Simulation summary

At the r²SCAN level, boron impurity at the (20-21)[1-210] symmetric tilt boundary in hexagonal close-packed ruthenium (solute concentration at the boundary of 1 atom/0.72 nm²) (remark: not checked against measurements; the host has moments that may be an artifact) shows a segregation energy of the interstitial solute to the free surface, referenced to an interstitial site in bulk Ru, most favourable site on either fracture surface (negative favours segregation) of -2.15 eV. According to r²SCAN, C at the coincidence interface of Ru(0001) with TiN(001) (one solute atom per 1.01 nm², matched at 16:11 surface cells, rotated by 4.3°, TiN strained by 3.1% and -0.2%) (remark: not checked against measurements; an idealized interface, with no sites tried inside the TiN) has a fracture-surface segregation energy of an interstitial solute relative to bulk Ru, solute on the TiN side (negative if bound) of 0.51 eV.